Calculated properties

Compound & System & Functional & Remark & Result \\
\hline
aqueous cleavage of the Si-O bond of SiF3-OAl(OH)3⁻ (a cluster model of a silicate of Al) by water (helped by H3PO4) & 3 added explicit waters, c(etchant) = 1 mol/L, along the associative path & ωB97M-V/C-PCM//B3LYP-D4 & this method missed its lab check; the vibrations don't confirm a saddle; includes the metal's uptake of water; the metal may hold too few waters; forms with a further bridge, which can be much lower, were left out & ΔG of TS5 (Si–O cleavage) vs. separated reactants at 25 °C 41.3 kJ mol⁻¹ \\
the aqueous cleavage of the Si-O bond of SiF3-OAl(OH)3⁻ (a cluster model of a silicate of Al) by water & 3 further explicit waters, in pure water, associative path & PBE0-D3(BJ)/SMD//B3LYP-D4 & this method missed its lab check; in ωB97M-V/SMD it lies below a neighboring minimum, so is no barrier from that side; includes the metal's uptake of water; the metal may hold too few waters; forms with a further bridge, which can be much lower, were left out & Gibbs free energy of TS5 (H transfer) relative to the separated reactants at 25 °C 29.9 kJ mol⁻¹ \\
the aqueous cleavage of the Ge-O bond of Ge(OH)F2-OSiH3 (a cluster model of SiGe's oxide) by water & 3 further explicit waters, in pure water, associative path & LC-ωPBE-D3(BJ)/SMD//B3LYP-D4 & this method missed its lab check & ΔG of TS5 (Ge–O cleavage) vs. separated reactants at 25 °C 17.3 kJ mol⁻¹; G(product complex) − G(separated reactants) at 25 °C 2.9 kJ mol⁻¹ \\
aqueous ring-opening hydrolysis of SiF$_2$NH(SiH$_2$NH)$_3$ (a cluster representing silicon nitride) via H$_3$PO$_4$-assisted Si–N cleavage at SiF$_2$-NH & 3 added explicit waters, c(etchant) = 1 mol/L, along the associative path & PBE0-D3(BJ)/SMD//B3LYP-D4 & this method missed its lab check; in ωB97M-V/SMD it lies below a neighboring minimum, so is no barrier from that side & Gibbs free energy of the fifth transition state (2 H transfers) relative to the separated reactants at 25 °C -17.8 kJ mol⁻¹; Gibbs energy of the sixth transition state relative to the separated reactants (3 H transfers, 25 °C) 15.6 kJ/mol \\
SiF$_3$–N(CH$_3$)SiH$_3$ + H2O (aqueous Si–N cleavage assisted by H$_3$PO$_4$, SiCN cluster model) & 3 added explicit waters, c(etchant) = 1 mol/L, along the associative path & ωB97M-V/SMD//B3LYP-D4 & this method missed its lab check; no saddle was found, so a constrained structure stands in for it & ΔG of TS5 (Si–N cleavage) vs. separated reactants at 25 °C 3.4 kJ mol⁻¹ \\